DFT results

NbMo [R-3m] by DFT-PBEsol → electronic density of states near the Fermi level (within about 0.2 eV) 0.889 states/eV per atom
beta-ZnPd [P4/mmm], at the lattice parameters of FePd by DFT-r2SCAN → electronic density of states near the Fermi level (within about 0.2 eV) 0.260 states/eV per atom, mean Fermi velocity ⟨vF⟩ 10.63 10⁵ m/s
mitrofanovite Pt3Te4 [R-3m], +0.8% biaxial strain in the (0001) plane by DFT (LDA) → electronic density of states near the Fermi level (within about 0.2 eV) 0.336 states/eV per atom, energy difference ΔE with respect to the unstrained lattice 1.432 meV/atom, avg. in-plane stress (+ = tension) 1.286 GPa
Ti2Ga2SnGe [P4mm], +0.5% uniaxial strain along [110] by DFT-PBEsol → electronic density of states near the Fermi level (within about 0.2 eV) 0.659 states/eV per atom, energy difference ΔE with respect to the unstrained lattice 0.250 meV/atom, σ (uniaxial, tension positive) 0.769 GPa